First-principles data

At the HSE06 level, GeAs4S7 (P-3m1) (on the lattice of GeSb4S7) (remark: doubtful) shows a directionally averaged hole effective mass (harmonic mean) of 0.945 m_0.